Calculated properties

With r2SCAN, we obtain for VFe6Ni7 (P4/mmm, #123) (at 1.5 GPa) a magnetization M of 1.5 μB per atom.

Calculations on alpha-O (C2/m) (+2% uniaxial strain along [010]) with HISS (remark: doubtful: a reported test of magnetic order or of stability may not show what is said of it) yield a magnetization M of 1.0 μB per atom.

With BEEF-vdW, we obtain for MnNiP (P4/nmm, #129) a magnetization M of 0.7 μB per atom.

Calculations on MnZn6Ga6 (C2/m, #12) with PBEsol+SOC yield a magnetization M of 0.2 μB per atom.